1. ordered Zr0.5Ti3.5AuAg [#107], ε_biax = +1.5% in the (001) plane: SevenNet-l3i5 (machine-learned potential) energy difference ΔE with respect to the unstrained lattice 0.975 meV per atom, ⟨σ∥⟩ (tension positive) 0.554 GPa